Computed values

Compound; Symmetry; Theory; Remark; Enthalpy of mixing ΔH_mix from the P63/mmc end members YCdAl and YCdGa [meV atom⁻¹]
Y4Cd4Al3Ga; Imm2; r²SCAN; doubtful: the cell and its end members may not have kept one structure; 0.405